Calculated properties

Task: estimate the RPBE at r²SCAN's lattice result for P at the Al position (PAl) in wurtzite aluminum nitride (Cs geometry, charge q = -2).
Answer: mean P–N distance (defect P to 2 N neighbours) 1.852 Å